Computed values

Co3Rb2S4 (space group Ibam, No. 72), (110) facet, terminated by half a plane of Co, with 2 S and Rb beneath | r²SCAN | energy of occupied surface states above the valence band maximum 0.26 eV | depth of empty surface states below the conduction band minimum 0.18 eV | direction-averaged surface stress (tensile positive) 0.1 N/m
lithium chromium diphosphate (LiCrP2O7) (space group P21, No. 4), (001) facet, O-terminated, with PO and O beneath | r²SCAN+U | energy of occupied surface states above the valence band maximum 0.99 eV | depth of empty surface states below the conduction band minimum 0.31 eV | direction-averaged surface stress (tensile positive) 0.0 N/m